Computed values

Q: What does PBE give for half-Heusler TaRuSb?
A: The ΔE_f is -0.35 eV/atom.

In experiments on CsSb (P212121), the band gap is 0.8 eV.
Q: What does HSE06 give for CsSb (P212121, orthorhombic)?
A: The calculated band gap is 1.11 eV.

Q: What does r2SCAN+D3 give for LuO(NO3) (Aem2, orthorhombic)?
A: The average volume per atom is 11.8 Å³/atom.

Q: What does r²SCAN give for HoCu2Si2 (I4/mmm, tetragonal)?
A: The average volume per atom is 15.4 Å³/atom.

Task: estimate the r2SCAN+rVV10 result for AgScSe2 (P212121, orthorhombic).
Answer: ΔE_f -1.26 eV/atom

Task: estimate the r²SCAN result for Mo5Be2B4 (Cmmm, orthorhombic).
Answer: mass density 8.01 g/cm³, E_hull (compound itself excluded from the hull) 30 meV atom⁻¹, cohesive energy 5.94 eV/atom and total DOS at the Fermi energy 0.34 per eV per atom

Task: estimate the PBE result for TaVB2 (Amm2, orthorhombic).
Answer: calculated band gap 0.00 eV

Q: What does r2SCAN+rVV10 give for Mg(NH2)Br (C2221, orthorhombic)?
A: The calculated monolayer E_g,dir − E_g is 0.00 eV, the depth of the highest occupied state below the vacuum level in an isolated layer is 6.91 eV, the vacuum-level shift from one side of a freestanding layer to the other is 0.00 eV, the calculated bandgap difference ΔE_g (isolated layer minus bulk crystal) is 0.60 eV and the net magnetic moment per unit area of a freestanding monolayer is 0 μB per nm².

Task: estimate the HSE06 result for Na2PdBr5 (P-1, triclinic).
Answer: calculated band gap 0.87 eV

Q: What does r²SCAN give for K2Mn3CuP3 (P4/nmm)?
A: The ΔE_f is -0.57 eV/atom.

Q: What does r2SCAN+U give for NdNiO2 (P4/mmm) (remark: 4f moments left out)?
A: The net magnetic moment μ is 0.00 μ_B/atom.

Q: What does HSE06 give for CaAg2O2 (P41212, tetragonal)?
A: The calculated band gap is 2.32 eV.